Calculated properties

At the BEEF-vdW on rescaled rev-vdW-DF2 geometries level, subsurface P_i in TiSi₂(111) (C54 phase, Si termination) (axes a < b < c, 1.5 P atoms/nm², most stable site up to 2.15 Å deep) (remark: the same calculation in rev-vdW-DF2 missed its lab check on pure metals; the clean surface is partly reconstructed; a host atom moved far off its site; metastable, as a structure with a displaced host atom lies over 1 eV lower) shows a formation energy of absorbed P from gas-phase PH₃ with 3/2 H₂(g) as by-product (negative means exothermic) of 1.51 eV and an energy referenced to phosphorus adsorbed on the surface of 2.29 eV. At the BEEF-vdW on rescaled rev-vdW-DF2 geometries level, subsurface interstitial N under the Cu(111) surface (2.0 N atoms/nm², most stable site 2.15 to 4.3 Å deep) (remark: the same calculation in rev-vdW-DF2 missed its lab check on pure metals) shows a formation energy of absorbed N from gas-phase NH₃ with 3/2 H₂(g) as by-product (negative means exothermic) of 2.93 eV and an energy referenced to nitrogen adsorbed on the surface of 0.54 eV. At the BEEF-vdW on rescaled rev-vdW-DF2 geometries level, an interstitial C atom beneath the Ir(111) surface (1.7 C/nm², most stable site at depth ≤ 2.15 Å) (remark: the same calculation in rev-vdW-DF2 missed its lab check on pure metals) shows a ΔE_abs of C vs. gas-phase CH₄ − 2 H₂ (negative = exothermic) of 2.88 eV and an energy referenced to carbon adsorbed on the surface of 1.32 eV. At the rev-vdW-DF2 level, subsurface interstitial O under the ferromagnetic Ni(111) surface (2.1 O/nm², most stable site at depth ≤ 2.15 Å) (remark: this method missed its lab check on pure metals) shows an absorption energy (O referenced to gas-phase H₂O − H₂, negative = exothermic) of 2.25 eV and an energy referenced to oxygen adsorbed on the surface of 2.35 eV.